First-principles data

With r²SCAN+rVV10, we obtain for the reaction CCl4(g) → CCl3* + Cl* (dissociative adsorption) at the two atoms of one dimer (bare As and bare As) on bare GaAs (001) slab with a c(4×4)β surface reconstruction (the block's central dimer, A$_{cell}$ = 1.28 nm²) (remark: its electronic state is in doubt; the saddle may be that of another motion) a ZPE(TS) − ZPE(adsorbed state) of -0.02 eV and a ZPE correction to the apparent activation barrier, measured from the separated reactants of -0.01 eV. With r²SCAN+rVV10, we obtain for the etch step (*As)(*AsH)(*F)InF2 → the surface without it + InF3(g) (InF3 leaving; once the site has reacted with 3 HF) on bare InAs(110) surface (1.57 nm² surface cell) (remark: it's only for a move to another site; the saddle may be that of another motion) a ZPVE correction to the reaction barrier of -0.01 eV. Calculations on the reaction O-H* + Si2Cl6 + NMe3 → O-Si(SiCl3)Cl2* + NMe3·HCl (first ligand exchange; SiCl3 = trichlorosilyl) on α-cristobalite SiO$_2$(101) slab with 4.9 single Si–OH groups per square nanometer of surface (1.63 nm² supercell) with r²SCAN+rVV10 (remark: other bonds change too; the relay never takes the proton) yield a zero-point correction to the activation barrier (from an intermediate) of -0.07 eV and a ZPE(TS) − ZPE(separated reactants) of -0.02 eV. Calculations on the reaction O-H* + O-AlMe2* → (O)2AlMe* + CH4 (later ligand exchange; following O-H* + AlMe3 → O-AlMe2* + CH4; the grafted Al is bonded to one O and one OH of the surface) on hydroxylated (0001) surface of hexagonal La$_2$O$_3$ with 10.0 OH groups per nm² (1.20 nm² surface cell) with r²SCAN+rVV10 (remark: other bonds change too) yield a ZPE correction to E$_a$ of -0.01 eV. Calculations on the ligand transfer O* + MoF6 → O-MoF5* + F*, which hands F to a top Ti atom (originally bonded to 5 O) on bare anatase TiO$_2$(101) surface (1.55 nm² surface cell) with r²SCAN+rVV10 yield a ΔE$_{ZPE}$ for the barrier measured from the adsorbed state of 0.00 eV, a zero-point vibrational energy correction to the TS energy, with separated reactants as the zero of energy of 0.02 eV, a zero-point correction to the adsorption energy before reaction of 0.02 eV and a zero-point energy correction to the reaction energy, from separated reactants to product of 0.03 eV. With r²SCAN+rVV10, we obtain for the reaction O-SnI3* + H2O → O-SnI2(OH)* + HI (co-reactant's ligand exchange; following O-H* + SnI4 → O-SnI3* + HI; the grafted Sn is bonded to one O and two OH of the surface) on hydroxylated β-Ga2O3(010), with 5.8 terminal OH and 5.8 bridging OH per nm² (1.37 nm² cell) (remark: the saddle covers only part of the step) a ZPE(TS) − ZPE(adsorbed state) of -0.03 eV and a ZPE correction to the apparent activation barrier, measured from the separated reactants of 0.09 eV. With r²SCAN+rVV10, we obtain for the reaction C3H8(g) → CH(CH3)2* + H* (dissociative adsorption) at two neighbouring top atoms (bare C and bare C) on otherwise H-covered 4H-SiC(000$\bar{1}$) (0.98 nm² surface cell) (remark: the saddle covers only part of the step) a ZPE(TS) − ZPE(adsorbed state) of -0.17 eV and a ZPE correction to the apparent activation barrier, measured from the separated reactants of -0.15 eV. With r²SCAN+rVV10, we obtain for the etch step (*N)2(*NH)SiBr + H2O(g) → (*N)2(*NH)Si(OH) + HBr(g) (H2O replacing Br) on NH$_2$/NH-terminated β-Si$_3$N$_4$(0001) (6.0 NH$_2$/nm², 6.0 NH/nm²) (1.50 nm² surface cell) (remark: the saddle may be that of another motion) a zero-point vibrational energy (ZPVE) correction to the barrier height from the adsorbed state of -0.06 eV and a change in zero-point energy from the separated reactants to the transition state of 0.04 eV. Calculations on the reaction NH2* + HCOOH → O2CH* + NH3 (surface group's replacement) on GaN(10$\bar{1}$0) terminated by Ga–NH$_2$ and N–H groups (one per surface Ga and N, respectively) (0.99 nm² supercell) with r²SCAN+rVV10 (remark: the saddle covers only a later part of the step) yield a zero-point correction to the activation barrier (from the start of the path) of 0.00 eV and a ZPE(TS) − ZPE(separated reactants) of 0.05 eV. Calculations on the etch step (*O)SiF3 + HF(g) + HF(g) → *OH + HF(g) + SiF4(g) (HF breaking the last Si-O back bond, with a second HF as the proton's relay; once the site has reacted with 2 HF; the site also has a dative bond to *NH2) on non-crystalline Si$_2$N$_2$O with functional groups at areal densities of 1.7 nm⁻² (NH$_2$), 3.4 nm⁻² (OH) and 3.4 nm⁻² (NH) (the Si whose 1.77 Å bond is severed, initially bonded to F (1.64, 1.64, 1.67 Å), N (1.75 Å) and O (1.77 Å), simulation cell of 1.18 nm²) with r²SCAN+rVV10 (remark: a proton is already shared or passed in the adsorbed state; one patch of a glass that a learned potential made; one site of one small amorphous model; other bonds change too; the reference surface relaxed to a lower form; the relay never takes the proton; the surface is metastable, as it has a lower form) yield a zero-point vibrational energy (ZPVE) correction to the barrier height from the adsorbed state of -0.08 eV. Calculations on the etch step ClF(g) → Cl (on the site's neighbour Si and a further Si) + F (on the site's own Si), with the surface's Si-Si parted, and Si-Cl formed (the first reaction of ClF near the Si-Si dimer bond of (*Si)2(*SiCl)SiCl) on Si(100)-2×1 with the dangling bond of every dimer atom saturated by one Cl (1.18 nm² surface cell) with r²SCAN+rVV10 (remark: a state is metallic, and so sensitive to the k-mesh) yield a zero-point vibrational energy (ZPVE) correction to the barrier height from the adsorbed state of -0.04 eV and a change in zero-point energy from the separated reactants to the transition state of -0.02 eV.